Calculated properties

We ran r²SCAN on Ta2TiSi3C6 (P3m1) (+1% biaxial strain in the (11-20) plane) and found that its εzz (z normal to the (112̄0) plane) is -0.572 %.

We ran MACE-MPA-0 (machine-learned potential) on WNi4Al (F-43m) (on the lattice of WMn4Al) and found that its Voigt–Reuss–Hill shear modulus is 69.40 GPa, its Young's modulus E in the Hill approximation is 185.2 GPa, its c11 is 253.8 GPa, its c12 is 152.1 GPa, its c44 is 85.44 GPa and its Poisson's ratio νH in the Hill approximation is 0.334.

When MnNi₃Pd (I4mm) is calculated with MACE-MPA-0 (machine-learned potential), the volume per atom is 12.4 Å³/atom.

When MgSb₄O₈ (P1̄) (at the lattice parameters of MgBi₄O₈) is calculated with r²SCAN+D3(BJ), the average electron effective mass is 0.93 m_e.